An In atom (neighbours O at 2.19, 2.21, 2.22, 2.24, 2.26 and 2.45 Å; nearest metal Ga at 3.10 Å; 7.64 Å from the defect) at an O vacancy holding one H (charge 0; as H on metal; the missing O was bonded to 4 In; nearest metals In at 2.0 Å, In at 2.3 Å, In at 2.4 Å, Ga at 3.4 Å and Ga at 3.6 Å) in In-Ga-O in the amorphous phase (In:Ga at. ratio 1:2) was studied in r2SCAN meta-GGA (remark: a learned potential made the glass; it may ionize in a larger cell; this form is never the stable one in HSE06), where its l = 0 component of the spin population in the atom's PAW augmentation sphere equals 0.009 electrons, its p component of the local spin magnetization in the PAW sphere equals 0.001 electrons and its spin-up minus spin-down d occupation in the atom's PAW sphere equals 0.000 electrons.